Simulation summary

Kr [No. 225]
functional: PET-OMAD-S+D3(BJ) (machine-learned potential)
mean atomic volume: 149.5 A^3/atom

Rb$_{3}$CsP$_{2}$Br$_{10}$ [No. 25]
functional: LDA
mean atomic volume: 32.8 A^3/atom

GeSn$_{8}$C [No. 160], under 0.5 GPa
functional: GFN1-xTB (tight binding)
mean atomic volume: 27.8 A^3/atom

C6H6Se4 [P21], at 2 GPa
functional: r²SCAN+D3(BJ)
mean atomic volume: 12.3 A^3/atom